First-principles data

Crystal & Space group & Functional & Remark & Lowest zone-center optical phonon frequency (negative if imaginary) [cm-1] \\
\hline
Sr4Mn4Sn3Ge & I4mm & MACE-MPA-0 (machine-learned potential) & not the ground state & 53.75 \\